First-principles data

| Crystal | Symmetry | System | Method | Remark | E_surf [J/m2] | experiment |
|---|---|---|---|---|---|---|
| V3PdAu2 | Pmmn | (001) surface | r²SCAN | - | 1.53 | - |
| TiNb4Te2S6 | P-1, triclinic | (001) surface | r²SCAN | - | 0.55 | - |
| Gd2NF3 | Ibam, orthorhombic | (110) surface | r²SCAN | - | 0.58 | - |
| HgZn2In4Se9 | P1, triclinic | (12-3) surface | r²SCAN+rVV10 | - | 0.56 | - |
| NiSnSb2 | Immm, orthorhombic | (100) surface, no spin | r²SCAN | - | 0.64 | - |
| B1 titanium carbide | - | (100) surface | r²SCAN | - | 1.78 | TiC (Fm-3m): mean surface energy 1.19 J/m² (face) |
| ScTiO3 | R-3, rhombohedral | (01-12) surface | r²SCAN | - | 1.26 | - |
| CdZnGe2As4 | I-4, tetragonal | (100) surface | r²SCAN | - | 0.66 | - |
| ordered In0.2Al0.8N | P21, monoclinic | (10-1) surface | r²SCAN | - | 2.19 | - |
| YNi2Pd4 | Cmmm, orthorhombic | (151) surface | GGA-PBEsol | - | 1.78 | - |
| Mn2FeRuO6 | R3 | (0001) surface | r²SCAN+U | - | 0.96 | - |
| CaLa2Te4 | I-42d, tetragonal | (001) surface | r²SCAN | - | 0.52 | - |
| TiNbFe4Sn2 | P4/mmm, tetragonal | (111) surface | r²SCAN | - | 1.92 | - |
| As4Te4 | P21/c, monoclinic | (10-2) surface | r²SCAN+rVV10 | - | 0.22 | - |
| AgCu2AsS4 | Pmn21, orthorhombic | (120) surface | r²SCAN | - | 0.33 | - |
| Y2Fe3Ru | R-3m, rhombohedral | (01-15) surface | GGA-PBEsol | - | 1.97 | - |
| CuZnVO4 | I212121, orthorhombic | (011) surface | r²SCAN+U+rVV10 | - | 0.79 | - |
| Be3SiB2 | P42/nmc, tetragonal | (101) surface | r²SCAN | - | 1.74 | - |
| CsAgMoS4 | P2, monoclinic | (100) surface | r²SCAN+rVV10 | may be polar | 0.25 | - |
| La3Mg4Sb5O21 | C2 | (30-1) surface | r²SCAN+U | may be polar | 1.22 | - |
| VSBr | Pmmn, orthorhombic | (011) surface | r²SCAN+rVV10 | - | 0.22 | - |
| Sc6Ni8Ir8Si7 | Fm-3m, cubic | (210) surface, no spin | r²SCAN | - | 2.20 | - |
| RbTlBiF6 | P21/c, monoclinic | (31-1) surface | r²SCAN | perhaps lowered by a distortion | 0.23 | - |
| inverse Heusler Fe2CoGe | - | (110) surface | r²SCAN | - | 1.85 | - |